hydrogen-passivated germanium (110) surface outside the reaction site, reaction GeCl2(g) → GeCl2* (addition to dangling bonds; the Ge atom bridges the two sites) at two bonded surface atoms (bare Ge and bare Ge), slab model with a 1.36 nm² lateral cell / HSE06-D3(BJ)//r2SCAN+rVV10 (remark: not checked against measurements) / reaction energy with the separated reactants as the zero of energy, to the product: -1.10 eV
fluorinated monoclinic HfO2(-111), with 18.3 F per nm², ligand transfer F* + AlCl2(CH3) → Cl* + AlFCl(CH3), which hands Cl to a top Hf atom (originally bonded to 5 F and 3 O), 1.31 nm² cell / r2SCAN+rVV10 (remark: not checked against measurements; other bonds change too; the starting site has a lower form; the surface is metastable, as it has a lower form) / energy of the separated products relative to the most strongly bound state found: 2.14 eV
CH$_3$N(C)CH$_2$CH(CH$_3$)O(ads) → CH$_3$N(C)CH$_2$C(CH$_3$)O(ads) + H(ads) on the Ni(111) surface / r2SCAN+rVV10//rev-vdW-DF2 (remark: not checked against measurements) / ΔE$_{rxn}$ (species adsorbed separately): 0.46 eV
bare InAs(110) surface, reaction Sb (adatom) + As (top layer) → Sb (top layer) + As (adatom) (an adatom's exchange into the top layer), slab model with a 1.57 nm² lateral cell / rev-vdW-DF2//r2SCAN+rVV10 (remark: not checked against measurements) / net energy change on reaction, ΔE: 0.39 eV
the reaction Hf(N(CH3)2)2(Cp)* → Hf(N(CH3)2)2* + (Cp)* on Hf/N-terminated HfN(100) / rev-vdW-DF2 (remark: this method puts whole depositions too far uphill) / ΔE$_{rxn}$ (species adsorbed separately): 0.15 eV
the reaction cyclo[C(CH3)(Si)CHCHCHCH]* → (MeCp)* + Si* on Si-terminated ZrSi2(021) (axes c < a < b) / optB88-vdW//rev-vdW-DF2 (remark: not checked against measurements) / ΔE$_{rxn}$ (species adsorbed separately): -0.34 eV
amorphous SiO$_2$ structure of typical density obtained via bond-switching moves, reaction Si-O + HBr → Si-Br + H-O of one molecule with one Si-O bond, one site chosen for a low-lying TS, d(Si–O) = 1.64 Å, ∠Si–O–Si = 113°, 4 O on the attacked Si, 2 Si on the leaving O / r2SCAN on r2SCAN+rVV10 geometries (remark: the same calculation in r2SCAN+rVV10 missed its lab check on reaction energies; the glass is a bond-switching model) / net reaction energy E$_{rxn}$ (reference: molecule in vacuum and empty glass matrix, negative values favorable): 0.80 eV
cleavage of CH$_3$NH* into CH$_3$N* and H* on the Al/Cu-terminated (101) surface of θ-phase CuAl$_2$ / rev-vdW-DF2 (remark: not checked against measurements) / ΔE$_{rxn}$ (species adsorbed separately): 0.04 eV
reaction CpH* → (Cp)* + H* on Mo/Si-terminated tetragonal MoSi2(110) / rev-vdW-DF2 (remark: not checked against measurements) / ΔE$_{rxn}$ (species adsorbed separately): 0.39 eV
breakdown of OC(O)CC(O)O already adsorbed on platinum (111) into CC(O)O* and CO$_2$* / r2SCAN+rVV10//rev-vdW-DF2 (remark: not checked against measurements) / ΔE$_{rxn}$ (species adsorbed separately): -0.86 eV
SiH$_2$Cl$_2$* dissociation to SiH$_2$Cl* + Cl* on the (110) face of Si-terminated Mo$_3$Si carrying 3.7 N(CH$_3$)$_2$ per nm², slab area 1.35 × 10⁻¹⁴ cm² per cell / rev-vdW-DF2 (remark: not checked against measurements; the layer rearranges into a higher form than its reference, and a lower one may exist; the search may have missed a lower arrangement of the layer) / ΔE$_{rxn}$ (species adsorbed separately): 0.00 eV
CC(O)CHC(C)O* → CCCHC(C)O* + O* on Al/Cu-terminated η2-CuAl(001) (axes b < c < a) / RPBE//rev-vdW-DF2 (remark: not checked against measurements; the surface itself rearranges) / ΔE$_{rxn}$ (species adsorbed separately): -0.94 eV
reaction Al(acac)I2* → Al(acac)I* + I* on Al-terminated Ni2Al3(10-11), acac: acetylacetonate / r2SCAN+rVV10//rev-vdW-DF2 (remark: this method puts whole depositions too far uphill) / ΔE$_{rxn}$ (species adsorbed separately): -0.64 eV
CH$_3$CH$_2$I(ads) → CH$_3$CHI(ads) + H(ads) on chd-precovered (1.9 nm⁻²) Ru(0001), 1.59 nm² cell, chd: 1,3-cyclohexadiene / rev-vdW-DF2 (remark: not checked against measurements; an adsorbed state may be short-lived) / ΔE$_{rxn}$ (species adsorbed separately): 1.49 eV
dissociation of adsorbed SiH$_2$I$_2$ into adsorbed SiHI$_2$ and H on the Co-covered, Si-terminated CoSi$_2$(111) surface (5.4 Co nm⁻²), slab area 1.12 × 10⁻¹⁴ cm² per cell / RPBE//rev-vdW-DF2 (remark: not checked against measurements; an adsorbed state may be short-lived; it may split as it lands) / ΔE$_{rxn}$ (species adsorbed separately): -0.64 eV
amorphous SiOₓ with x = 1.5 (modelled as Si44O66), reaction Si-O + H2 → Si-H + H-O of one molecule with one Si-O bond, at one 1.6 Å bond picked as typical, with the attacked Si bonded to 4 O, and the leaving O to 2 Si at an angle of 156° to the bond / r2SCAN+rVV10 (remark: this method missed its lab check on reaction energies; the glass is a bond-switching model; the attacked bond doesn't fully break) / net reaction energy E$_{rxn}$ (reference: molecule in vacuum and empty glass matrix, negative values favorable): 1.58 eV
amorphous Ta$_2$O$_5$ surface bearing 4.7 OH per square nanometer, etch step *Ta + *OH + HF(g) → *Ta-F + H2O(g) (HF turning OH into H2O), Ta site with six starting O neighbours at 1.90, 1.90, 1.90, 2.04, 2.09, 2.10 Å, cell area 1.27 nm² / HSE06-D3(BJ)//r2SCAN+rVV10 (remark: not checked against measurements; one patch of a glass that a learned potential made; the surface is metastable, as it has a lower form) / reaction energy ΔE$_r$ (free reactants → free products): 0.49 eV / rxn energy (sep. reactants → sep. products, best site found): -0.53 eV / relative energy of the adsorbed product state (separated reactants = 0): -0.69 eV
the reaction SiClCH3* → SiCH3* + Cl* on Si/Ti-terminated C54-TiSi2(131) (axes a < b < c) / r2SCAN+rVV10//rev-vdW-DF2 (remark: not checked against measurements) / ΔE$_{rxn}$ (species adsorbed separately): -1.12 eV
the reaction Ir(cod)(Cp)* + O* → Ir(cyclo[CH2CH2CHCHCH2CHCHCH])(Cp)* + OH* on Ir(100), cod: 1,5-cyclooctadiene / rev-vdW-DF2 (remark: this method puts whole depositions too far uphill; an adsorbate's ring lies on the surface, and has nearly left its metal) / ΔE$_{rxn}$ (species adsorbed separately): -3.35 eV
non-crystalline SrTiO$_3$, reaction Ti-O + NH3 → Ti-NH2 + H-O of one molecule with one Ti-O bond, at a single typical bond 1.83 Å long, where the attacked titanium has 5 Ti–O bonds and the leaving oxygen has 2 O–Ti and 2 O–Sr bonds, the reacting one at 90°, 94° and 129° to the others / r2SCAN on r2SCAN+rVV10 geometries (remark: the same calculation in r2SCAN+rVV10 missed its lab check on reaction energies; a learned potential made the glass; other bonds change too; the search is unsure in glasses with a metal; the attacked bond doesn't fully break) / net reaction energy E$_{rxn}$ (reference: molecule in vacuum and empty glass matrix, negative values favorable): 1.34 eV
the reaction Si(CH3)3(OH)* → Si(CH3)2(OH)* + CH3* on W(110) / r2SCAN+rVV10//rev-vdW-DF2 (remark: not checked against measurements) / ΔE$_{rxn}$ (species adsorbed separately): -1.29 eV
non-crystalline As$_2$Se$_3$, reaction Se-Se + H2O → Se-OH + H-Se of one molecule with one Se-Se bond, at one typical 2.31 Å bond, attacked Se bonded to 1 Se and 1 As, leaving Se bonded to 1 Se and 1 As at 103° to the bond / rev-vdW-DF2 on r2SCAN+rVV10 geometries (remark: the same calculation in r2SCAN+rVV10 missed its lab check on reaction energies; a learned potential made the glass) / net reaction energy E$_{rxn}$ (reference: molecule in vacuum and empty glass matrix, negative values favorable): 1.00 eV
CH$_2$C(CH)CH* dissociation into CH$_2$CCH* and CH* on the Al/Ru-terminated RuAl(110) surface / optB88-vdW//rev-vdW-DF2 (remark: not checked against measurements) / ΔE$_{rxn}$ (species adsorbed separately): -0.73 eV
MoF$_6$ + Si → MoF$_5$ + SiF reaction with all species adsorbed on Mo(111) / optB88-vdW//rev-vdW-DF2 (remark: this method puts whole depositions too far uphill) / ΔE$_{rxn}$ (species adsorbed separately): -1.71 eV